Calculations on perovskite-phase BaTiO$_{3}$ with Sr occupying 2 of the Ba sites and Hf occupying 2 of the Ti sites in 8 formula units (one fully relaxed SQS supercell, Cm symmetry, a$_{pc}$ ≤ b$_{pc}$ ≤ c$_{pc}$) with GGA-PBEsol (remark: the same calculation in r2SCAN+rVV10 missed its lab check; the cell is polar, so this may be a frozen ferroelectric's response) yield a soft-mode frequency along the a axis of 152 cm-1, a soft-mode wavenumber along b of 152 cm-1, a frequency of the c-polarised soft phonon of 144 cm-1, a relative weight of the soft mode in the phonon part of the permittivity (E ∥ a) of 0.11, a Δε$_{soft}$/ε$_{ion}$ along b of 0.11 and a soft-mode dielectric strength normalised to the sum over all polar phonons (E ∥ c) of 0.11.

With LDA, we obtain for perovskite LaLuO3 ((111) film at +2% biaxial strain, space group P21/c, pseudocubic axes a ≤ b ≤ c) (remark: the same calculation in r2SCAN+rVV10 missed its lab check; r2SCAN+rVV10 missed a lab check of how strain shifts anatase's soft mode) a soft-mode frequency along the a axis of 132 cm-1, a soft-mode wavenumber along b of 132 cm-1, a frequency of the c-polarised soft phonon of 89 cm-1, a relative weight of the soft mode in the phonon part of the permittivity (E ∥ a) of 0.19, a Δε$_{soft}$/ε$_{ion}$ along b of 0.19 and a soft-mode dielectric strength normalised to the sum over all polar phonons (E ∥ c) of 0.37.

With GGA-PBEsol, we obtain for a (111) superlattice composed of the perovskites SrZrO$_{3}$ and BaZrO$_{3}$ (1 and 1 cation planes in turn, stress-free, space group Pmn21, pseudocubic axes a ≤ b ≤ c) (remark: the same calculation in r2SCAN+rVV10 missed its lab check; the cell is polar, so this may be a frozen ferroelectric's response) a soft-mode frequency along the a axis of 110 cm-1, a soft-mode wavenumber along b of 117 cm-1, a frequency of the c-polarised soft phonon of 117 cm-1, a relative weight of the soft mode in the phonon part of the permittivity (E ∥ a) of 0.19, a Δε$_{soft}$/ε$_{ion}$ along b of 0.11 and a soft-mode dielectric strength normalised to the sum over all polar phonons (E ∥ c) of 0.11.

Calculations on layered perovskite Sr$_{4}$Ti$_{3}$O$_{10}$ (Ruddlesden-Popper) with 1 La in place of Sr and 1 Sc in place of Ti for every 2 formula units (lowest-energy arrangement found, stress-free, space group P1, axes of the ideal Ruddlesden-Popper cell with a ≤ b) with GGA-PBEsol (remark: the same calculation in r2SCAN+rVV10 missed its lab check; the Ruddlesden-Popper cell can't hold tilts that may lower it; the cell is polar, so this may be a frozen ferroelectric's response) yield a soft-mode frequency along the a axis of 94 cm-1, a soft-mode wavenumber along b of 126 cm-1, a frequency of the c-polarised soft phonon of 182 cm-1, a relative weight of the soft mode in the phonon part of the permittivity (E ∥ a) of 0.14, a Δε$_{soft}$/ε$_{ion}$ along b of 0.13 and a soft-mode dielectric strength normalised to the sum over all polar phonons (E ∥ c) of 0.12.